Experimentally, Si0.5Ge0.5 (alloy, amorphous) has an optical gap of 1.45 eV (film, hydrogenated a-Si,Ge:H, about 50 at.% Ge, glow discharge, Tauc plot). According to PBE0, zinc-blende SiGe has a computed band gap of 1.84 eV.
At the PBEsol level, the (110) surface of Li2AgSn (space group F-43m) (7.0 Å film) shows a computed band gap of 0.00 eV.
Experimentally, RhTe2 (pyrite type, Pa-3) has a band gap of 0 eV (a metal, no gap). At the PBE+D3(BJ) level, monoclinic RhTe2 (space group C2/m, No. 12) shows a computed band gap of 0.00 eV.
As measured, bulk MgO (rock salt, Fm-3m) has a band gap of 7.7 eV. According to HSEsol, rock-salt MgO(001) surface (12.6 Å film) has a computed band gap of 5.08 eV.